{"compound": "Bi5Au3Sb", "space_group": "P31m", "system": "neutral missing bismuth atom (v_Bi) (3-fold site), 27-atom simulation cell, with respect to the elemental phases", "method": "DFT (r2SCAN)", "remark": "doubtful: it includes the strain energy of another functional's geometry", "formation energy [eV]": -0.1}
{"compound": "CuMg5O6", "space_group": "C2/m", "method": "DFT (PBEsol)", "largest spin moment on one atom [μB]": 0.604}